| Crystal | Symmetry | System | Theory | Remark | Result |
|---|---|---|---|---|---|
| TaNbB2 | Amm2 | - | r2SCAN meta-GGA | - | shear modulus 220 GPa; Young's modulus 525 GPa |
| Ti2ClF7 | No. 15 | - | r2SCAN meta-GGA | - | bulk modulus 6 GPa |
| Sr3SiO (100) surface | No. 62 | - | r2SCAN meta-GGA | - | ionization energy 1.85 eV |
| ZnRuNi6 (100) surface | No. 225 | - | r2SCAN meta-GGA | - | surface energy 2.37 J/m² |
| TaTl2F7 | No. 14 | - | r2SCAN meta-GGA | - | bulk modulus 25 GPa |
| AuPt5Ni26Ge31B | No. 6 | - | r2SCAN meta-GGA | - | formation energy -0.26 eV per atom |
| Al3InTe6 | No. 145 | - | r2SCAN+rVV10 | - | volume 32.8 Å³ per atom |
| Ti4Cu4La4Ba4O23 | No. 123 | - | r2SCAN+U | - | density 6.48 g/cm³; states at Fermi level 0.045 per eV per atom |
| monoclinic YBO3 | - | - | r2SCAN+U ΔSCF, scaled to measurement | - | estimated energy of Ce³⁺'s lowest 4f-5d absorption 3.42 eV |
| TlInP2 | I-42d | (101) surface | the study of adsorption in HSE06 (starting from r2SCAN+rVV10's structures) | - | adsorption energy of O by HSE06 0.18 eV; adsorption energy of S by HSE06 -0.47 eV; adsorption energy of O less that of S by HSE06 0.65 eV |
| Ga3InSe5 | No. 24 | - | r2SCAN+rVV10 | - | formation energy -0.60 eV per atom |
| AgYGe2Se4 | No. 42 | - | r2SCAN, without spin-orbit coupling, averaged at 300 K, over all directions | - | mean hole mass 0.52 mₑ |
| Be4MgSrAs4 | No. 164 | - | r2SCAN meta-GGA | - | magnetic moment 0.00 μB per atom |
| Sb8Te (20-1) surface | No. 12 | - | r2SCAN+rVV10 | - | work function 4.25 eV |
| CdSb2O4 | No. 135 | - | HSE06 hybrid DFT | - | magnetic moment 0.00 μB per atom |
| ThSmGe2 | No. 63 | - | r2SCAN meta-GGA | - | states at Fermi level 0.39 per eV per atom |
| GaPt (110) surface | No. 198 | - | r2SCAN meta-GGA | - | work function 4.80 eV |
| Sc6Na2S9 | No. 162 | - | r2SCAN meta-GGA | - | shear modulus 36 GPa; Young's modulus 88 GPa |
| Hg3MgSe4 (100) surface | No. 215 | - | r2SCAN+rVV10 | may be polar | surface energy 1.34 J/m² |
| CuSr2Ba2AsS3 | No. 194 | - | HSE06 hybrid DFT | - | computed band gap 0.85 eV |
| C4H4I2 | No. 2 | - | r2SCAN+rVV10 | - | bulk modulus 10 GPa |
| ilmenite-type MgGeO3 | R-3 | interstitial Cl | the study of a defect (r2SCAN, against HSE06's band edges) | - | defect's formation energy in mid-gap, under the growth that favours it 7.71 eV; mid-gap cost of interstitial Cl from its element 6.51 eV |
| Al9InMg5Te20 | No. 82 | - | derived from HSE06, and from the study of doping limits (r2SCAN+rVV10, against HSE06's band edges) | - | span between the two doping limits 0.91 eV |
| CsCl-type CoHf | - | - | OFR2 | the magnetic order is undecided | magnetic moment 0.48 μB per atom |